{"compound": "Sr3Mg4Ge4", "space_group": "Immm", "system": "(001) face", "method": "r2SCAN", "surface energy [J/m²]": 0.74}
{"compound": "AuGe15Te8Se8", "space_group": "P1", "system": "(03-2) surface", "method": "r2SCAN", "remark": "perhaps lowered by a distortion", "surface energy [J/m²]": 0.21}
{"compound": "Cu6Ge", "space_group": "R-3m", "system": "(21-37) face", "method": "r2SCAN", "surface energy [J/m²]": 1.35}
{"compound": "CNSOF5", "space_group": "Pnma", "system": "(001) face", "method": "r²SCAN+rVV10", "surface energy [J/m²]": 0.09}
{"compound": "Al2Se3", "space_group": "Cc", "system": "(110) surface", "method": "r2SCAN", "remark": "may be polar", "surface energy [J/m²]": 0.52}
{"compound": "dolomite-type SrSn(BO3)2", "system": "(01-12) face", "method": "r2SCAN", "surface energy [J/m²]": 0.88}
{"compound": "BaIrO2", "space_group": "Cmcm", "system": "(110) face", "method": "r2SCAN", "surface energy [J/m²]": 0.60}
{"compound": "TmFeAl", "space_group": "Amm2", "system": "(110) surface", "method": "r2SCAN", "surface energy [J/m²]": 1.54}
{"compound": "RbPd4S2", "space_group": "Cmmm", "system": "(010) face", "method": "r2SCAN", "surface energy [J/m²]": 0.35}
{"compound": "Ti6ON2", "space_group": "P-31m", "system": "(2-1-12) surface", "method": "r2SCAN", "surface energy [J/m²]": 2.33}
{"compound": "UCoGe", "space_group": "Pnma", "system": "(100) face", "method": "r2SCAN", "surface energy [J/m²]": 1.43}
{"compound": "Cu2SnSe2S", "space_group": "Cmc21", "system": "(310) face", "method": "r2SCAN", "surface energy [J/m²]": 0.32}